Computed values

Crystal & Space group & Theory & Result & experiment \\
\hline
geikielite (MgTiO3) & R-3 & r2SCAN & ε_∞ 4.38; frequency of the lowest Γ-point optical mode 227 cm^-1; highest Γ-point phonon frequency including LO–TO splitting 815 cm^-1; lowest polar phonon frequency 269 cm^-1; birefringence in the static limit 1.18 & - \\
Dy2VO5 & Pnma & PBEsol+U, on the structure from r²SCAN+U & ε_∞ 4.63 & - \\
Hf3AgCa3F20 & No. 176 & HSE06, on the structure from r²SCAN & ε_∞ 2.35 & - \\
Ta2Ra2O7 & No. 63 & r²SCANh & ε_∞ 4.18 & - \\
WSc6O12 & No. 148 & r2SCAN & ε_∞ 4.82; frequency of the lowest Γ-point optical mode 135 cm^-1; highest Γ-point phonon frequency including LO–TO splitting 840 cm^-1; mean polar phonon frequency 196 cm^-1 & - \\
GeCl & No. 166 & r2SCAN & ε_∞ 7.90 & - \\
WCs2O4 & No. 62 & HSE06 & ε_∞ 2.52; frequency of the lowest Γ-point optical mode -22 cm^-1; highest Γ-point phonon frequency including LO–TO splitting 961 cm^-1 & - \\
CuCaGe2O6 & No. 15 & HSE06, on the structure from r²SCAN+U & ε_∞ 3.43 & - \\
CuPt-ordered AlGaAs2 & - & HSEsol & ε_∞ 9.45; frequency of the lowest Γ-point optical mode 69 cm^-1; highest Γ-point phonon frequency including LO–TO splitting 395 cm^-1 & - \\
W2BaO6 & No. 12 & r²SCANh & ε_∞ 4.40; frequency of the lowest Γ-point optical mode 84 cm^-1; highest Γ-point phonon frequency including LO–TO splitting 815 cm^-1 & - \\
CaAl4O7 & C2/c & r²SCAN0 & ε_∞ 2.54; frequency of the lowest Γ-point optical mode 111 cm^-1; highest Γ-point phonon frequency including LO–TO splitting 1035 cm^-1 & - \\
pseudobrookite TiSc2O5 & - & r²SCANh & ε_∞ 4.19; frequency of the lowest Γ-point optical mode 105 cm^-1; highest Γ-point phonon frequency including LO–TO splitting 877 cm^-1 & - \\
SiSe2 & P21/c & r2SCAN & ε_∞ 5.00 & - \\
Zn2SeS & P-4m2 & r²SCANh & ε_∞ 5.62; frequency of the lowest Γ-point optical mode 83 cm^-1; highest Γ-point phonon frequency including LO–TO splitting 325 cm^-1 & - \\
Dy2Te4O11 & C2/c & HSE06 & ε_∞ 4.09; frequency of the lowest Γ-point optical mode 35 cm^-1; highest Γ-point phonon frequency including LO–TO splitting 837 cm^-1 & - \\
Zr3Mg2O8 & No. 186 & r²SCANh & ε_∞ 3.68; frequency of the lowest Γ-point optical mode 82 cm^-1; highest Γ-point phonon frequency including LO–TO splitting 724 cm^-1 & - \\
Cd(C5H3O2N2)(N3) & No. 14 & r2SCAN & ε_∞ 2.91 & - \\
V4Cu2CaBa4F28 & No. 5 & HSE06, on the structure from r²SCAN+U & ε_∞ 2.38 & - \\
MgZn4Te5 & I-4 & HSEsol & ε_∞ 6.90; frequency of the lowest Γ-point optical mode 62 cm^-1; highest Γ-point phonon frequency including LO–TO splitting 270 cm^-1 & - \\
LiF & - & r²SCAN0 & ε_∞ 1.94; frequency of the lowest Γ-point optical mode 327 cm^-1; highest Γ-point phonon frequency including LO–TO splitting 677 cm^-1 & electronic permittivity = 1.9 (table mostly at 300 K) \\
SnMgNa2S4 & No. 5 & r2SCAN & ε_∞ 4.48 & - \\
Na2GeO6H6 & No. 147 & r2SCAN & ε_∞ 2.47 & - \\
VO & No. 59 & HSE06, on the structure from r²SCAN+U & ε_∞ 5.52 & - \\
Ga5Sc3O12 & No. 230 & r²SCANh & ε_∞ 3.97; frequency of the lowest Γ-point optical mode 88 cm^-1; highest Γ-point phonon frequency including LO–TO splitting 811 cm^-1 & - \\
InNa3O3 & No. 14 & r2SCAN & ε_∞ 3.18; frequency of the lowest Γ-point optical mode 48 cm^-1; highest Γ-point phonon frequency including LO–TO splitting 692 cm^-1; lowest polar phonon frequency 119 cm^-1; birefringence in the static limit 0.294 & - \\
stannite Cu2ZnSiS4 & I-42m & r2SCAN & ε_∞ 6.76; frequency of the lowest Γ-point optical mode 85 cm^-1; highest Γ-point phonon frequency including LO–TO splitting 531 cm^-1; mean polar phonon frequency 186 cm^-1 & - \\
wallisite CuPbTlAs2S5 & - & r²SCANh & ε_∞ 7.48; frequency of the lowest Γ-point optical mode 21 cm^-1; highest Γ-point phonon frequency including LO–TO splitting 391 cm^-1 & - \\
LaOSe & No. 64 & HSE06+D3 & ε_∞ 6.34; frequency of the lowest Γ-point optical mode 60 cm^-1; highest Γ-point phonon frequency including LO–TO splitting 512 cm^-1 & - \\
Zn2SrO3 & No. 71 & r2SCAN & ε_∞ 4.14; frequency of the lowest Γ-point optical mode 96 cm^-1; highest Γ-point phonon frequency including LO–TO splitting 647 cm^-1; mean polar phonon frequency 165 cm^-1 & - \\
MgSe2O5 & No. 60 & r2SCAN & ε_∞ 3.47; frequency of the lowest Γ-point optical mode 58 cm^-1; highest Γ-point phonon frequency including LO–TO splitting 911 cm^-1 & - \\
monoclinic FeAsO4 & - & HSE06, on the structure from r²SCAN+U & ε_∞ 3.72 & - \\
Gd2Mo2O7 & I41/a & HSE06, on the structure from r²SCAN+U & ε_∞ 5.98 & - \\